With r²SCAN+rVV10, we obtain for Sc3SbTe2 (space group #71) a calculated band gap with spin-orbit coupling of 0.00 eV.